First-principles data

Formula  Case  Theory  Remark  Result
GaN (gallium nitride)  F<sub>i</sub>–Be<sub>Ga</sub>, charge -1, spin 1/2, about Cs symmetry, nucleus: N with 4 Ga at 1.92 to 1.97 Å, 2.64 Å from the atom with the most spin  r2SCAN on HSE06 geometries  in a test radical the isotropic part was over 25% off the all-electron value  ¹⁴N Fermi contact hyperfine constant 19.2 MHz; ¹⁴N anisotropic hyperfine constant b (A∥ = a + 2b) 4.34 MHz
AlN (aluminum nitride)  V<sub>N</sub>–Zn<sub>Al</sub>, charge -1, spin 1/2, about Cs symmetry, nucleus: N with 4 Al at 1.88 to 1.90 Å, 3.72 Å from the atom with the most spin, mean of 2 alike  r2SCAN on HSE06 geometries  in a test radical the isotropic part was over 25% off the all-electron value  ¹⁴N Fermi contact hyperfine constant 14.4 MHz; ¹⁴N anisotropic hyperfine constant b (A∥ = a + 2b) 1.48 MHz
h-boron nitride  N<sub>B</sub> defect, at the measured lattice, charge +1, spin 1/2, about D3h symmetry, nucleus: N with 3 B at 1.42 to 1.46 Å, 2.89 Å from the atom with the most spin, mean of 3 alike  PBEsol on HSE06 geometries  -  ¹⁴N Fermi contact hyperfine constant 0.47 MHz; ¹⁴N anisotropic hyperfine constant b (A∥ = a + 2b) 1.55 MHz; e²Qq/h (¹⁴N) 0.05 MHz; ∫(ρ↑ − ρ↓) dV over the atom's Voronoi cell 0.029 electrons